HSE06 hybrid DFT predicts that a Si dopant on a P site in trigonal BaYP2O8 (P-3m1) (1/6 substitution) has a density of electronic states g(E) within roughly 0.4 eV on either side of the Fermi level of 0.563 states/eV per atom.
mBEEF predicts that a neutral vacant N site (site 2 of 4) in rhombohedral Ga2Al3N4P (R3m) (pure-element reservoirs, 30-atom supercell) (remark: doubtful: it includes the strain energy of another functional's geometry) has a formation energy of 3.4 eV.
WC gives rhombohedral AgTlO2 (R-3m) (remark: doubtful: it includes the strain energy of another functional's geometry) an enthalpy of formation of -0.4 eV/atom.
r2SCAN meta-GGA predicts that a Na dopant on a Li site in LiNbO3-type LiUO3 (1/8 substitution) (remark: doubtful: it includes the strain energy of another functional's geometry) has an energy of substitution of 0.6 eV.
r2SCAN meta-GGA gives a neutral As-on-Sb antisite defect in orthorhombic ordered AlP0.5As0.25Sb0.25 (Amm2) (supercell size: 48 atoms) a calculated largest Eg near the Fermi energy of 0.949 eV and a calculated HOMO-LUMO energy gap ΔEHL of 0.949 eV.
GGA-PBEsol predicts that the (110) surface of Ru2NiCu (P4/mmm) (5.4 Å film) has a surface energy per unit area of 2.8 J m⁻².
r2SCAN meta-GGA predicts that the (10-10) surface plane of rhombohedral InBiO2 (R-3m) (film 8.7 angstroms in thickness) has a surface energy per unit area of 0.8 J m⁻².
HSE06 hybrid DFT predicts that a Mo dopant on a Ti site in hexagonal Ti3Se4 (P63/m) (1/12 substitution) (remark: doubtful: the average over energy may be far from the value at the Fermi level itself, and can even change the other way) has a density of electronic states g(E) within roughly 0.4 eV on either side of the Fermi level of 0.385 states/eV per atom.
PBEsol+DMFT predicts that the (001) surface plane of tetragonal MnCo4Ge6 (I-42m) (film 4.3 angstroms in thickness) has a highest long-lived on-site d-electron moment in the paramagnetic (PM) phase of 3.963 Bohr magnetons and a largest instantaneous d-shell moment m_inst of 4.030 Bohr magnetons.
HSEsol+SOC predicts that the (110) surface plane of cubic AuInSn (F-43m) (film 9.3 angstroms in thickness) (remark: doubtful: it includes the strain energy of another functional's geometry) has a surface energy per unit area of 0.7 J m⁻².
GGA-PBEsol predicts that the (010) surface plane of monoclinic AgInSTe (Cc) (film 8.6 angstroms in thickness) has a surface energy per unit area of 0.3 J m⁻².
r2SCAN meta-GGA predicts that tetragonal MgGa2GeN4 (I-42m) has a hole eff. mass (directional harmonic avg.) of 0.559 m₀.